Task: estimate the rev-vdW-DF2 result for the SiH3 adlayer on the Si-terminated C49-TiSi2(021) surface (a < c < b) (lateral cell area: 1.36 nm²).
Answer: work function for an areal density of 8.8 adsorbates per nm² 4.58 eV, Bader net charge per adsorbed species (mean) at 8.8/nm² -0.09 e, work function for an areal density of 9.6 adsorbates per nm² 4.48 eV and Bader net charge per adsorbed species (mean) at 9.6/nm² -0.13 e

Q: What does DFT-PBEsol give for antipolar orthorhombic Pbca HfO2 (coherent with the (101) plane of the polar phase at 0% biaxial strain, in its own most stable orientation) (remark: not checked against measurements)?
A: The theoretical Eg is 4.27 eV.